Calculated properties

C15 ZrMo2 (Fd-3m, No. 227), (1 0 0) surface plane by DFT (PBE) => surface energy per unit area 2.73 J m-2
C15 Laves phase BaPt2, (1 1 1) surface plane by DFT (PBE) => surface energy per unit area 0.78 J m-2
BaUO4 (R-3m), (10-11) surface by r2SCAN+rVV10 => surface energy per unit area 0.92 J m-2
La2Tl (P63/mmc), (11-20) surface by DFT (PBE) => surface energy per unit area 0.69 J m-2
B19 MoIr, (0 0 1) surface plane by DFT (r2SCAN) => surface energy per unit area 2.62 J m-2
Pt2ZrAl (Fm-3m), (100) surface by DFT (r2SCAN) => surface energy per unit area 1.67 J m-2
AcH3 (actinium trihydride) (Fm-3m, No. 225), (1 1 1) surface plane, a different cut by r2SCAN+rVV10 (remark: may be polar) => surface energy per unit area 1.28 J m-2
B2 IrAl (Pm-3m, No. 221), (2 1 0) surface plane by DFT (r2SCAN) => surface energy per unit area 2.38 J m-2
BaCuP (P6_3/mmc, No. 194), (11-22) surface plane by r2SCAN+rVV10 => surface energy per unit area 0.91 J m-2
ordered GaHf0.5Zr0.5Se (P4mm, No. 99), (0 0 1) surface plane by r2SCAN+rVV10 => surface energy per unit area 0.55 J m-2
Ba2IrTaO6 (Fm-3m), (210) surface by DFT (r2SCAN) => surface energy per unit area 1.49 J m-2
hcp elemental silver, (10-10) surface plane by DFT (r2SCAN) => surface energy per unit area 0.95 J m-2; vs measured: Ag (Fm-3m): mean surface energy 1.14 J/m²